Simulation summary

According to RPBE//rev-vdW-DF2, the reaction H2* → 2 H* on Al/Sc-terminated Al3Sc(111) precovered with 4.3 N(CH3)2 per nm² (1.16 nm² cell) (remark: it binds differently on the clean surface) has a transition-state destabilisation relative to the clean surface, both energies referenced to the gas (positive = less stable) of 0.08 eV.
According to optB88-vdW//rev-vdW-DF2, the reaction HCOOH* → HCO* + OH* on Ir(111) precovered with 1.9 (MeCp) per nm² (A = 1.61 nm²) (remark: the same calculation in rev-vdW-DF2 missed its lab check on clean surfaces' barriers; the clean surface's cell may differ in width) has a transition-state destabilisation relative to the clean surface, both energies referenced to the gas (positive = less stable) of 0.00 eV.
According to rev-vdW-DF2, dissociation of adsorbed Si₂H₆ into 2 SiH₃* on Si-terminated Mo₃Si(110) precovered with 3.7 N(CH₃)₂ nm⁻² (A = 1.35 nm²) (remark: this method missed its lab check on clean surfaces' barriers; the layer rearranges into a higher form than its reference, and a lower one may exist; the search may have missed a lower arrangement of the layer; the clean surface's value is doubtful) has a transition-state destabilisation relative to the clean surface, both energies referenced to the gas (positive = less stable) of 0.43 eV.
At the optB88-vdW//rev-vdW-DF2 level, the step CH₃CH₂OH* → CH₃CH₂O* + H* on hfac-precovered Ru(0001) (1.3 hfac/nm²) (1.59 nm² cell, hfac: hexafluoroacetylacetonate) (remark: the same calculation in rev-vdW-DF2 missed its lab check on clean surfaces' barriers; the barrier may be too high, as the path starts above the reactants' lowest state; the clean surface's cell may differ in width) shows a transition-state destabilisation relative to the clean surface, both energies referenced to the gas (positive = less stable) of -0.06 eV.
At the r2SCAN+rVV10//rev-vdW-DF2 level, Si₃H₈* → SiH₃SiH₂* + SiH₃* on silicon-terminated C54-TiSi₂(111) with 5.9 preadsorbed I/nm² (A = 1.36 nm²) (remark: the same calculation in rev-vdW-DF2 missed its lab check on clean surfaces' barriers; the layer has a lower arrangement that the search missed; the layer rearranges into a higher form than its reference, and a lower one may exist; it binds differently on the clean surface) shows a transition-state destabilisation relative to the clean surface, both energies referenced to the gas (positive = less stable) of 1.28 eV.
According to r2SCAN+rVV10//rev-vdW-DF2, the bond-breaking step RhCl(PF₃)₂* → Rh(PF₃)₂* + chlorine adatom on rhodium (211) with a preadsorbed CH₃ density of 7.9 nm⁻² (A = 1.78 nm²) (remark: the same calculation in rev-vdW-DF2 missed its lab check on clean surfaces' barriers; the barrier may be too high, as the path starts above the reactants' lowest state; the saddle has no imaginary mode on a rigid slab; the layer rearranges into a higher form than its reference, and a lower one may exist; the search may have missed a lower arrangement of the layer; the slab's lower magnetic state isn't used; the clean surface's value is doubtful) has a transition-state destabilisation relative to the clean surface, both energies referenced to the gas (positive = less stable) of 3.78 eV.
According to optB88-vdW//rev-vdW-DF2, the reaction Ni(Me-amd)2* → Ni(CH3NC(CH3)NCH2)(Me-amd)* + H* on Al/Ni-terminated NiAl(110) precovered with 11.0 H per nm² (1.64 nm² cell, Me-amd: N,N'-dimethylacetamidinate) (remark: the same calculation in rev-vdW-DF2 missed its lab check on clean surfaces' barriers; the clean surface was searched harder than the layer) has a transition-state destabilisation relative to the clean surface, both energies referenced to the gas (positive = less stable) of 0.63 eV.